Task: estimate the r²SCAN result for F on O's site next to N on O's site in Si2N2O (Cmc21) (charge 0, Cs symmetry, atom: the defect's F, with 2 Si as neighbours).
Answer: Si–F–Si bond angle 153 °